{"formula": "amorphous Ga-Zn-O with Ga:Zn = 1:2", "case": "Zn atom (neighbours O at 1.89, 1.92, 2.01 and 2.04 Å; nearest metal Zn at 3.01 Å; 2.33 Å from the defect) at interstitial H (charge +1; as a hydroxyl; nearest metals Zn at 2.3 Å, Zn at 2.4 Å, Ga at 2.5 Å, Zn at 2.5 Å and Zn at 2.5 Å)", "xc": "r2SCAN", "remark": "not checked against measurements; a learned potential made the glass; without the cell's charged background, about 0.2 eV higher per unit of positive charge; with the core hole its sign may differ", "initial-state Zn 1s binding-energy shift (relative to its element's mean in the defect-free film) [eV]": 0.25, "initial-state Zn 1s binding-energy shift (relative to the same atom without the defect) [eV]": 0.61}
{"formula": "In-Ga-Zn oxide (amorphous, 2:1:3 metal atomic ratio)", "case": "Zn atom (bonded to 5 O; 3.26 Å from the defect) at an O vacancy holding one H (charge -1; as H on metal; the missing O was bonded to 2 In and 1 Ga; nearest metals Ga at 2.0 Å, In at 2.4 Å, In at 2.4 Å, Zn at 3.1 Å and Ga at 3.1 Å)", "xc": "r2SCAN", "remark": "not checked against measurements; a learned potential made the glass; it may ionize in a larger cell; metals trap two of the electrons, and in HSE06 such forms are almost never as stable as charge +1; includes a lasting rearrangement of the glass; without the cell's charged background, about 0.2 eV higher per unit of positive charge; with the core hole its sign may differ", "initial-state Zn 1s binding-energy shift (relative to its element's mean in the defect-free film) [eV]": -0.44, "initial-state Zn 1s binding-energy shift (relative to the same atom without the defect) [eV]": 0.13}
{"formula": "amorphous In-Zn oxide (In:Zn = 1:5)", "case": "Zn atom (bonded to 4 O; 2.35 Å from the defect) at interstitial H (charge +1; as a hydroxyl; nearest metals Zn at 2.3 Å, Zn at 2.4 Å, Zn at 2.5 Å, Zn at 2.6 Å and Zn at 3.1 Å)", "xc": "r2SCAN", "remark": "not checked against measurements; a learned potential made the glass; without the cell's charged background, about 0.2 eV higher per unit of positive charge; with the core hole its sign may differ", "initial-state Zn 1s binding-energy shift (relative to its element's mean in the defect-free film) [eV]": 0.16, "initial-state Zn 1s binding-energy shift (relative to the same atom without the defect) [eV]": 0.06}
{"formula": "amorphous In-Zn oxide (In:Zn = 1:3)", "case": "Zn atom (bonded to 4 O; 3.99 Å from the defect) at an O vacancy (charge 0; the missing O was bonded to 2 In and 1 Zn; nearest metals In at 2.0 Å, In at 2.1 Å, Zn at 2.6 Å, Zn at 2.8 Å and Zn at 3.4 Å)", "xc": "r2SCAN", "remark": "not checked against measurements; a learned potential made the glass; it may ionize in a larger cell; with the core hole its sign may differ", "initial-state Zn 1s binding-energy shift (relative to its element's mean in the defect-free film) [eV]": -0.35, "initial-state Zn 1s binding-energy shift (relative to the same atom without the defect) [eV]": -0.03}
{"formula": "In-Ga-Zn oxide (amorphous, 1:3:6 metal atomic ratio)", "case": "Zn atom (bonded to 4 O; 3.62 Å from the defect) at interstitial H (charge +1; as a hydroxyl; nearest metals Ga at 2.4 Å, Ga at 2.5 Å, Zn at 2.8 Å, In at 3.4 Å and Zn at 3.5 Å)", "xc": "r2SCAN", "remark": "not checked against measurements; a learned potential made the glass; without the cell's charged background, about 0.2 eV higher per unit of positive charge; with the core hole its sign may differ", "initial-state Zn 1s binding-energy shift (relative to its element's mean in the defect-free film) [eV]": -0.16, "initial-state Zn 1s binding-energy shift (relative to the same atom without the defect) [eV]": 0.06}
{"formula": "amorphous In-Zn-O with In:Zn = 2:1", "case": "Zn atom (bonded to 3 O; 3.98 Å from the defect) at interstitial H (charge -1; as H on metal; nearest metals In at 1.7 Å, Zn at 1.8 Å, In at 2.1 Å, In at 3.3 Å and In at 3.4 Å)", "xc": "r2SCAN", "remark": "not checked against measurements; a learned potential made the glass; usually not the lowest form at this charge; without the cell's charged background, about 0.2 eV higher per unit of positive charge; with the core hole its sign may differ", "initial-state Zn 1s binding-energy shift (relative to its element's mean in the defect-free film) [eV]": 0.71, "initial-state Zn 1s binding-energy shift (relative to the same atom without the defect) [eV]": 0.09}
{"formula": "amorphous In-Zn-O with In:Zn = 1:2", "case": "Zn atom (neighbours O at 1.94, 1.95 and 1.96 Å; H at 1.78 Å; nearest metal Zn at 3.12 Å; 1.78 Å from the defect) at an O vacancy with two H 4.1 and 4.2 Å away (charge 0; as two H on metals; the missing O was bonded to 4 In; the metals nearest to the vacant site are In at 2.3 Å, In at 2.6 Å, In at 2.6 Å, In at 2.8 Å and Zn at 3.0 Å)", "xc": "r2SCAN", "remark": "not checked against measurements; a learned potential made the glass; with the core hole its sign may differ", "initial-state Zn 1s binding-energy shift (relative to its element's mean in the defect-free film) [eV]": 0.41, "initial-state Zn 1s binding-energy shift (relative to the same atom without the defect) [eV]": -0.34}
{"formula": "In-Ga-Zn oxide (amorphous, 3:2:1 metal atomic ratio)", "case": "Zn atom (bonded to 4 O; 3.03 Å from the defect) at an O vacancy holding one H (charge -1; as H on metal; the missing O was bonded to 2 In, 1 Ga and 1 Zn; nearest metals Ga at 1.6 Å, In at 2.1 Å, In at 2.2 Å, Zn at 2.9 Å and Zn at 3.0 Å)", "xc": "r2SCAN", "remark": "not checked against measurements; a learned potential made the glass; it may ionize in a larger cell; metals trap two of the electrons, and in HSE06 such forms are almost never as stable as charge +1; without the cell's charged background, about 0.2 eV higher per unit of positive charge; with the core hole its sign may differ", "initial-state Zn 1s binding-energy shift (relative to its element's mean in the defect-free film) [eV]": -0.20, "initial-state Zn 1s binding-energy shift (relative to the same atom without the defect) [eV]": -0.06}
{"formula": "amorphous InGaZnO4", "case": "Zn atom (with a share of the trapped electrons; neighbours O at 2.00, 2.11 and 2.12 Å; nearest metal Zn at 2.53 Å; 1.54 Å from the defect) at an O vacancy with one H 3.5 Å away (charge -1; as H on metal; the missing O was bonded to 3 In and 1 Zn; the metals nearest to the vacant site are Zn at 1.5 Å, Zn at 1.7 Å, Zn at 1.8 Å, Zn at 2.4 Å and Zn at 3.2 Å)", "xc": "r2SCAN", "remark": "not checked against measurements; a learned potential made the glass; metals trap two of the electrons, and in HSE06 such forms are almost never as stable as charge +1; includes a lasting rearrangement of the glass; without the cell's charged background, about 0.2 eV higher per unit of positive charge; with the core hole its sign may differ", "initial-state Zn 1s binding-energy shift (relative to its element's mean in the defect-free film) [eV]": 0.89, "initial-state Zn 1s binding-energy shift (relative to the same atom without the defect) [eV]": 0.74}
{"formula": "amorphous Ga-Zn-O with Ga:Zn = 1:5", "case": "Zn atom (bonded to 4 O; 3.74 Å from the defect) at an O vacancy (charge +2; the missing O was bonded to 4 Zn; nearest metals Zn at 2.1 Å, Zn at 2.4 Å, Zn at 2.5 Å, Zn at 2.5 Å and Zn at 3.0 Å)", "xc": "r2SCAN", "remark": "not checked against measurements; a learned potential made the glass; without the cell's charged background, about 0.2 eV higher per unit of positive charge; with the core hole its sign may differ", "initial-state Zn 1s binding-energy shift (relative to its element's mean in the defect-free film) [eV]": 0.43, "initial-state Zn 1s binding-energy shift (relative to the same atom without the defect) [eV]": 0.55}
{"formula": "amorphous Ga-Zn-O with Ga:Zn = 2:1", "case": "Zn atom (bonded to 4 O; 3.47 Å from the defect) at an O vacancy holding one H (charge +1; as H on metal; the missing O was bonded to 2 Ga and 1 Zn; nearest metals Ga at 1.9 Å, Zn at 2.0 Å, Ga at 2.5 Å, Ga at 2.5 Å and Zn at 3.5 Å)", "xc": "r2SCAN", "remark": "not checked against measurements; a learned potential made the glass; includes a lasting rearrangement of the glass; without the cell's charged background, about 0.2 eV higher per unit of positive charge; with the core hole its sign may differ", "initial-state Zn 1s binding-energy shift (relative to its element's mean in the defect-free film) [eV]": -0.04, "initial-state Zn 1s binding-energy shift (relative to the same atom without the defect) [eV]": 0.12}
{"formula": "In-Ga-Zn oxide (amorphous, 1:2:1 metal atomic ratio)", "case": "Zn atom (bonded to 5 O; 3.62 Å from the defect) at an O vacancy (charge 0; the missing O was bonded to 1 In and 2 Ga; nearest metals Ga at 1.6 Å, Ga at 1.6 Å, In at 2.9 Å, Ga at 3.1 Å and Zn at 3.1 Å)", "xc": "r2SCAN", "remark": "not checked against measurements; a learned potential made the glass; with the core hole its sign may differ", "initial-state Zn 1s binding-energy shift (relative to its element's mean in the defect-free film) [eV]": -0.57, "initial-state Zn 1s binding-energy shift (relative to the same atom without the defect) [eV]": -0.27}